crystal; space group; case; functional; remark; result
YBiO4 (yttrium bismuth oxide); P2/c; -; DFT (LDA); -; harmonic mean of the directional hole effective masses 2.312 m0
Ag-Au-Pd-Sn compound AgAuPdSn; P3m1; (11-20) slab, 4.6 Å thin film; r2SCAN+D3(BJ)+SOC; doubtful: it includes the strain energy of another functional's geometry; surface energy per unit area 1.10 J m-2
AgTlO2 (silver thallium oxide); R-3m; (10-10) slab, 9.9 Å thin film; DFT-PBEsol; -; density of states within about 0.2 eV of the Fermi energy 0.718 states/eV per atom
Sc-Pt-Ag-Cu compound Sc4Pt2AgCu; R-3m; neutral Cu-on-Ag antisite defect (Cu_Ag), periodic cell with 32 atoms; DFT-PBEsol; -; density of states within about 0.4 eV of the Fermi energy 0.697 states/eV per atom
Zr-Fe compound Zr3Fe; Cmcm; Ru substituting for Fe (Ru_Fe), site fraction 1/6; DFT-PBEsol; -; substitutional energy -0.41 eV
Ba2SrNBi; P4/mmm; neutral Sr-on-Ba antisite defect (Sr_Ba), 30-atom host supercell, chemical potentials taken from the elemental phases; r2SCAN+D3(BJ)-ATM; -; E_form -0.12 eV
CuInSnTe2Se2; P1; -; DFT-HSE06; -; E_f -0.41 eV atom⁻¹
CdSn3Se4 (cadmium tin selenide); P4/mmm; Ge substituting for Sn (Ge_Sn) (site 2 of 2), site fraction 1/12; DFT-r2SCAN; doubtful: the cells may differ in a second way, such as a distortion that only some of them made, so their differences needn't come from the stated change; substitutional energy 0.36 eV
KHBr2; P6_3/mmc; neutral vacant Br site (Va_Br), periodic cell with 32 atoms; DFT-PBEsol; -; net spin magnetization integrated over the cell 1 μB
Au4Sn3; I-43d; Bi substituting for Sn, 1 in 12; r2SCAN+SOC; -; density of states within about 0.4 eV of the Fermi energy 0.351 states/eV per atom
Sc-Rh-Au compound Sc3RhAu2; P4/mmm; -; PET-OMat-S (machine-learned potential); -; V/N 18.7 Å³ per atom
ZrTiGeSi3; C2; (100) surface, 8.7 Å film; WC; -; density of states within about 0.2 eV of the Fermi energy 0.487 states/eV per atom
HfSSe; C2/m; 2D slab, layer number N = 1; rVV10; -; average electron effective mass 0.34 m0
ScZr4N4; I4/m; (001) surface, 9.1 Å film; DFT-HSE06; -; density of states within about 0.2 eV of the Fermi energy 0.375 states/eV per atom
Mn-Au-Sn compound MnAu2Sn6; Immm; -; DFT-PBEsol; -; K_0 69 GPa
CaYAgS3 (calcium yttrium silver sulfide); C2/m; P substituting for S (P_S) (next to 4 Ag and 2 Y), site fraction 1/18; DFT-HSE06; -; substitutional energy 1.98 eV
Mg2ZnO3; Cmc21; (100) surface, 4.9 Å film; TASK; -; computed direct gap E_g,dir 4.355 eV
Y-Hf-Ni compound Y3HfNi8; R3m; -; DFT-HSE06; -; density of states within about 0.4 eV of the Fermi energy 0.445 states/eV per atom
Sr-Ag-Ga-Sn compound SrAg2GaSn; I4mm; Zn substituting for Ag (Zn_Ag), site fraction 1/10; SevenNet-0 (machine-learned potential); -; substitutional energy -0.08 eV
LiNbCl6 (lithium niobium chloride); R-3; W substituting for Nb (W_Nb), site fraction 1/4; DFT-PBEsol; -; "net spin magnetization integrated over the cell 0.998 μB; max. atomic spin moment m_s 0.639 μB"
AuAsTe; Pca2_1; -; rev-vdW-DF2; -; "computed widest gap in the density of states around E_F 0.260 eV; computed HOMO-LUMO energy gap ΔE_HL 0.260 eV"
HfSn4S6Se4; P3m1; neutral S vacancy (site 3 of 6), 45-atom cell, from the pure elements; PET-OMAD-S+D3(BJ) (machine-learned potential); -; E_form 1.96 eV
Zr3GeO8; I-42m; P substituting for Ge (P_Ge), site fraction 1/4; r2SCAN+rVV10; -; "net spin magnetization integrated over the cell 0.998 μB; max. atomic spin moment m_s 0.212 μB"
LaCrF6; Fm-3m; -; DFT-r2SCAN; -; computed band-gap energy 3.51 eV